Calculations on Ge substituting for As in Y4SbAsSe2 (P2/m) (1 in 4) with BEEF-vdW yield a N(E) within ~0.4 eV of EF of 0.352 states/eV per atom.